[r2SCAN+rVV10] BiCrF₆ (R-3): volume = 13.9 Å³ per atom
[OFR2] FeCoNi₂ (P4/mmm), +1% biaxial strain in the (001) plane: volume = 10.7 Å³ per atom